the reaction MoOCl3* → MoOCl2* + Cl* on Mo(110) precovered with 3.6 C2H5 per nm², 1.12 nm² cell / harmonic transition-state theory on r2SCAN+rVV10//rev-vdW-DF2 (remark: the same calculation in rev-vdW-DF2 missed its lab check on clean surfaces' barriers; it may split as it lands; the layer rearranges into a higher form than its reference, and a lower one may exist; may be too fast, as any rise to the separated fragments isn't counted; further bonds break past the saddle) / lg(k_fwd/s⁻¹) at 200 °C: 10.0 / lg(k_fwd/s⁻¹) at 300 °C: 10.4 / lg(k_fwd/s⁻¹) at 400 °C: 10.7
the reaction CH2CHCH2* + O* → CH2CHCH* + OH* on Ir(100) / harmonic transition-state theory on optB88-vdW//rev-vdW-DF2 (remark: the same calculation in rev-vdW-DF2 missed its lab check on barriers) / log10 of the forward rate coefficient in s⁻¹ per surface site at 200 °C, for unit coverages of the reactants: 4.0 / log10 of the forward rate coefficient in s⁻¹ per surface site at 300 °C, for unit coverages of the reactants: 5.5 / log10 of the forward rate coefficient in s⁻¹ per surface site at 400 °C, for unit coverages of the reactants: 6.6 / log10 of the reverse reaction rate per site in s⁻¹ at unit coverages and 300 °C: 3.0
reaction cyclo[CCCHCHCH]* → CHCHCHCC* on Al/Cu-terminated η2-CuAl(001) (axes b < c < a) / harmonic transition-state theory on rev-vdW-DF2 (remark: this method missed its lab check on barriers) / lg(k_fwd/s⁻¹) at 200 °C: -5.4 / lg(k_fwd/s⁻¹) at 300 °C: -2.1 / lg(k_fwd/s⁻¹) at 400 °C: 0.2
surface reaction Si3H8(ads) → SiH3SiH2SiH2(ads) + H(ads) on Ni/Si-terminated NiSi(111) initially covered with 6.9 Cl adatoms per nm², 1.16 nm² of surface per periodic cell / harmonic transition-state theory on optB88-vdW//rev-vdW-DF2 (remark: the same calculation in rev-vdW-DF2 missed its lab check on clean surfaces' barriers; an adsorbed state may be short-lived) / lg(k_fwd/s⁻¹) at 200 °C: 8.9 / lg(k_fwd/s⁻¹) at 300 °C: 9.5 / lg(k_fwd/s⁻¹) at 400 °C: 10.0
the reaction Al(C2H5)2(Cp)* → Al(C2H5)(Cp)* + C2H5* on Al-terminated NiAl(100) / harmonic transition-state theory on rev-vdW-DF2 (remark: this method missed its lab check on barriers; an adsorbate's ring lies on the surface, and has nearly left its metal) / lg(k_fwd/s⁻¹) at 200 °C: 8.6 / lg(k_fwd/s⁻¹) at 300 °C: 9.3 / lg(k_fwd/s⁻¹) at 400 °C: 9.9 / log10 of the reverse reaction rate per site in s⁻¹ at unit coverages and 300 °C: 5.6
reaction tmm* → CH2CCH2* + CH2* on Hf/N-terminated HfN(100), tmm: trimethylenemethane / harmonic transition-state theory on optB88-vdW//rev-vdW-DF2 (remark: the same calculation in rev-vdW-DF2 missed its lab check on barriers) / lg(k_fwd/s⁻¹) at 200 °C: -7.6 / lg(k_fwd/s⁻¹) at 300 °C: -3.9 / lg(k_fwd/s⁻¹) at 400 °C: -1.4 / log10 of the reverse reaction rate per site in s⁻¹ at unit coverages and 300 °C: 6.5
surface reaction CHCHCHCHCHCO_ads → CHCHCHCHCH_ads + CO_ads over Rh(100) / harmonic transition-state theory on rev-vdW-DF2 (remark: this method missed its lab check on barriers) / lg(k_fwd/s⁻¹) at 200 °C: 6.6 / lg(k_fwd/s⁻¹) at 300 °C: 7.9 / lg(k_fwd/s⁻¹) at 400 °C: 8.8 / log10 of the reverse reaction rate per site in s⁻¹ at unit coverages and 300 °C: 2.2
dissociation of Ru(PF3)5* into Ru(PF3)4* and PF3* on the Ru(0001) surface precovered with PF3 at 1.9 nm⁻², 1.59 nm² of surface per periodic cell / harmonic transition-state theory on r2SCAN+rVV10//rev-vdW-DF2 (remark: the same calculation in rev-vdW-DF2 missed its lab check on clean surfaces' barriers; the saddle is mainly another motion than the bond's breaking; may be too fast, as any rise to the separated fragments isn't counted; further bonds break past the saddle) / lg(k_fwd/s⁻¹) at 200 °C: 10.7 / lg(k_fwd/s⁻¹) at 300 °C: 10.7 / lg(k_fwd/s⁻¹) at 400 °C: 10.8